Calculated properties

compound	case	theory	remark	result
pristine (111) facet of Rh	ordered monolayer of the phosphonic acid C4H11O3P (R-PO(OH)2 → RPO3* + H2, R = butyl), 4.6 molecules per square nanometre, with 2 in the computational cell	r2SCAN+rVV10 on rev-vdW-DF2 geometries	this kind of calculation missed its lab check; such changes were mostly too negative	work function shift relative to the uncoated surface -0.95 eV
hydroxylated wurtzite ZnO(0001), with 5.6 bridging OH per nm²	ordered monolayer of the aminosilane C14H16F17NSi (O-H* + R-SiMe2(NMe2) → O-SiMe2R* + HNMe2, R = 1H,1H,2H,2H-perfluorodecyl), 2.77 molecules per square nanometre, with 1 in the computational cell	r2SCAN+rVV10 on rev-vdW-DF2 geometries	this kind of calculation missed its lab check; the polar slab has an unscreened field; such changes were mostly too negative	work function shift ΔΦ on coating (vacuum-level step, excluding band bending) 1.91 eV
pristine (111) facet of Ni	ordered monolayer of the carboxylic acid C3H6O2 (R-COOH → RCOO* + ½ H2, R = ethyl), 5.5 molecules per square nanometre, with 2 in the computational cell	optB88-vdW on rev-vdW-DF2 geometries	this kind of calculation missed its lab check; such changes were mostly too negative; noisy by about 0.05 eV	work function shift relative to the uncoated surface -1.46 eV
bare rutile TiO2(110)	ordered monolayer of the carboxylic acid C8H8O2 (R-COOH → RCOO* + H*, R = benzyl, H* on a surface anion), 3.49 molecules per nm², 2 per cell	BEEF-vdW on rev-vdW-DF2 geometries	this kind of calculation missed its lab check; sensitive to the slab's thickness; such changes were mostly too negative	work function shift ΔΦ on coating (vacuum-level step, excluding band bending) -0.91 eV
pristine (111) facet of Au	ordered monolayer of the phosphonic acid C6H2F5O3P (R-PO(OH)2 → RPO3H* + ½ H2, R = pentafluorophenyl), 2.75 molecules per square nanometre, with 1 in the computational cell	rev-vdW-DF2	this kind of calculation missed its lab check; such changes were mostly too negative; without the herringbone reconstruction	work function shift relative to the uncoated surface 0.56 eV
bare Ag(111)	ordered monolayer of the alcohol C8H18O (R-OH → RO* + ½ H2, R = octyl), 4.63 molecules per nm², 1 per cell	r2SCAN+rVV10 on rev-vdW-DF2 geometries	this kind of calculation missed its lab check; such changes were mostly too negative	work function shift relative to the uncoated surface -0.79 eV
unfunctionalized GaN(101̄0)	ordered monolayer of the phosphonic acid C11H25O4P (R-PO(OH)2 → RPO3H* + H*, R = 11-hydroxyundecyl, H* on a surface anion), 3.04 molecules per square nanometre, with 1 in the computational cell	optB88-vdW on rev-vdW-DF2 geometries	this kind of calculation missed its lab check; such changes were mostly too negative; protons moved, so the layer isn't quite the equation's product	work function shift ΔΦ on coating (vacuum-level step, excluding band bending) 0.60 eV
pristine m-WO₃(001)	ordered monolayer of the phosphonic acid C6H6F9O3P (R-PO(OH)2 → RPO3H* + H*, R = 1H,1H,2H,2H-perfluorohexyl, H* on a surface anion), 3.69 molecules per square nanometre, with 2 in the computational cell	r2SCAN+rVV10 on rev-vdW-DF2 geometries	this kind of calculation missed its lab check; such changes were mostly too negative; protons moved, so the layer isn't quite the equation's product	work function shift ΔΦ on coating (vacuum-level step, excluding band bending) -0.31 eV
pristine (111) facet of Ir	ordered monolayer of C6H6O (R-OH → RO* + ½ H2, R = phenyl), 3.93 molecules per square nanometre, with 2 in the computational cell	BEEF-vdW on rev-vdW-DF2 geometries	this kind of calculation missed its lab check; such changes were mostly too negative; a ring has leant over, and binds through its carbons	work function shift relative to the uncoated surface -1.09 eV
unfunctionalized TiN(100)	ordered monolayer of the thiol C7H8S (R-SH → RS* + ½ H2, R = benzyl), 4.48 molecules per square nanometre, with 2 in the computational cell	optB88-vdW on rev-vdW-DF2 geometries	this kind of calculation missed its lab check; such changes were mostly too negative; noisy by about 0.05 eV	work function shift relative to the uncoated surface 1.21 eV
bare θ-TaN(0001), ending in Ta	ordered monolayer of the phosphonic acid C4H11O3P (R-PO(OH)2 → RPO3H* + ½ H2, R = butyl), 4.48 molecules per nm², 1 per cell	optB88-vdW on rev-vdW-DF2 geometries	this kind of calculation missed its lab check; such changes were mostly too negative; noisy by about 0.05 eV; its size may be too small, as electrons may leak into the layer	work function shift relative to the uncoated surface -3.50 eV